Within r2SCAN, interstitial H at the (-111) twin boundary in monoclinic HfO2 (charge state q = +1, one solute per 1.32 nm² of boundary) (remark: not checked against measurements; no finite-size charge correction; the two grains differ in potential) is found to have a segregation energy from an interstitial site in bulk HfO2 (negative if bound) (most stable site) of -0.87 eV.